Ga3AlN4 (space group Pm) (at 5 GPa) was studied in PBEsol+D3, where its hole eff. mass (directional harmonic avg.) equals 0.510 m_e.
tetragonal LaYAl2O6 (space group I-42m, No. 121) was studied in PBEsol, where its hole eff. mass (directional harmonic avg.) equals 1.111 m_e.
Within r2SCAN+D3(BJ), monoclinic CuC5N3H4S (space group P21, No. 4) (+0.5% biaxial strain parallel to (001)) (remark: doubtful) is found to have a hole eff. mass (directional harmonic avg.) of 2.100 m_e.
Within PBE, thortveitite (scandium disilicate) (space group C2/m, No. 12) (remark: doubtful) is found to have a hole eff. mass (directional harmonic avg.) of 3.284 m_e.
monoclinic HfZr3O8 (space group Pm, No. 6) was studied in LDA, where its hole eff. mass (directional harmonic avg.) equals 2.286 m_e.
Within PBEsol, rhombohedral AlGaO3 (space group R3c, No. 161) (+0.5% [0001] uniaxial strain) is found to have a hole eff. mass (directional harmonic avg.) of 1.461 m_e and an energy difference ΔE with respect to the unstrained lattice of 0.200 meV/atom.
rhombohedral Hf2Zr2TiO10 (space group R-3m, No. 166) was studied in r2SCAN+rVV10, where its hole eff. mass (directional harmonic avg.) equals 0.881 m_e.
Within PBE, orthorhombic Zr3Ge3N8 (space group Imm2, No. 44) (+2% [001] uniaxial strain) (remark: doubtful) is found to have a hole eff. mass (directional harmonic avg.) of 2.339 m_e.
Within WC, rhombohedral Cd2SSe (space group R3m, No. 160) (+1.5% biaxial strain parallel to (0001)) is found to have a hole eff. mass (directional harmonic avg.) of 0.184 m_e.
Within PBE, tetragonal lithium nitride hydride (space group I41/a, No. 88) (-2% biaxial strain parallel to (100)) is found to have a hole eff. mass (directional harmonic avg.) of 2.275 m_e.
Within LDA, monoclinic GeSiN2O (space group Cm, No. 8) (-2.25% biaxial strain parallel to (100)) is found to have a hole eff. mass (directional harmonic avg.) of 1.849 m_e.
Within PBE+D3(BJ), CdHgZn6S8 (space group P3m1) is found to have a hole eff. mass (directional harmonic avg.) of 0.480 m_e.
Within revPBE+D3, orthorhombic silicon dioxide (space group Ima2, No. 46) (+0.5% biaxial strain parallel to (001)) (remark: doubtful: it relaxed to a cell whose proportions differ from the given one's by over 8%) is found to have a hole eff. mass (directional harmonic avg.) of 3.211 m_e, an energy difference ΔE with respect to the unstrained lattice of 0.415 meV/atom and a mean in-plane stress σ∥ (positive = tensile) of 0.818 GPa.
Ba2OTe (space group P3m1) was studied in WC (remark: doubtful), where its hole eff. mass (directional harmonic avg.) equals 1.262 m_e.
HfSnSiGeO8 (space group I-4m2) was studied in LDA, where its hole eff. mass (directional harmonic avg.) equals 2.090 m_e.
Within optB88-vdW, α-cesium chloride (remark: doubtful) is found to have a hole eff. mass (directional harmonic avg.) of 1.382 m_e.